VNbC2 in Fd-3m; WC (remark: doubtful: it includes the strain energy of another functional's geometry); energy relative to the R-3m ordering: 0.493 meV per atom
FeNiO2 in Fd-3m, cubic; LDA (remark: not the ground state; doubtful: it includes the strain energy of another functional's geometry); energy relative to the R-3m ordering: 24.16 meV per atom
PtAu in Fd-3m, cubic; EAM (force field); energy relative to the R-3m ordering: 5.915 meV per atom
MgZnSe2 in Fd-3m, cubic; PBE0 (remark: doubtful: it includes the strain energy of another functional's geometry); energy relative to the R-3m ordering: -0.009 meV per atom
ScInN2 in P4/mmm, tetragonal; r2SCAN; energy relative to the R-3m ordering: 30.47 meV per atom
BaSrO2 in Imma, orthorhombic, P-1 order; SevenNet-0 (machine-learned potential); energy relative to the R-3m ordering: 15.06 meV per atom
RhCo in Fd-3m, cubic; r2SCAN (remark: doubtful: it includes the strain energy of another functional's geometry); energy relative to the R-3m ordering: -20.95 meV per atom
L10 CoNi in P4/mmm; MACE-MPA-0 (machine-learned potential); energy relative to the R-3m ordering: -5.734 meV per atom
Sn2SSe in P4/mmm; HSE06 (remark: doubtful: it includes the strain energy of another functional's geometry); energy relative to the R-3m ordering: 9.387 meV per atom
Nb2CN in Imma; optB86b-vdW (remark: doubtful: it includes the strain energy of another functional's geometry); energy relative to the R-3m ordering: 16.76 meV per atom
CaMgS2 in Fd-3m, cubic; PBE (remark: doubtful: it includes the strain energy of another functional's geometry); energy relative to the R-3m ordering: 0.051 meV per atom
SnGeTe2 in P4/mmm, tetragonal; LDA; energy relative to the R-3m ordering: 24.93 meV per atom
TiTaC2 in Fd-3m, cubic; PET-OMat-S (machine-learned potential); energy relative to the R-3m ordering: 0.196 meV per atom
MgZnO2 in Imma, orthorhombic; MACE-MPA-0 (machine-learned potential); energy relative to the R-3m ordering: -3.965 meV per atom
L10 PdAu in P4/mmm; EAM (force field); energy relative to the R-3m ordering: -10.60 meV per atom
MgAl in P4/mmm; EAM (force field); energy relative to the R-3m ordering: 0.010 meV per atom
CoPd in Fd-3m, cubic; MEAM (force field); energy relative to the R-3m ordering: 8.130 meV per atom
ScGaN2 in Fd-3m, cubic; PBE (remark: doubtful: it includes the strain energy of another functional's geometry); energy relative to the R-3m ordering: 5.636 meV per atom
FeRu in Fd-3m; r2SCAN (remark: not the ground state; doubtful: it includes the strain energy of another functional's geometry); energy relative to the R-3m ordering: -2.404 meV per atom
CoCu in P4/mmm, tetragonal; WC (remark: doubtful: it includes the strain energy of another functional's geometry); energy relative to the R-3m ordering: 38.47 meV per atom
Tl2ClBr in Fd-3m; TPSS (remark: doubtful: it includes the strain energy of another functional's geometry); energy relative to the R-3m ordering: 0.159 meV per atom
BaSrF4 in Imma, orthorhombic; PBE; energy relative to the R-3m ordering: 0.051 meV per atom
PdPt in Fd-3m, cubic; LAK (remark: doubtful: it includes the strain energy of another functional's geometry); energy relative to the R-3m ordering: 1.801 meV per atom
HfWC2 in Fd-3m, cubic; TPSS (remark: doubtful: it includes the strain energy of another functional's geometry); energy relative to the R-3m ordering: 10.65 meV per atom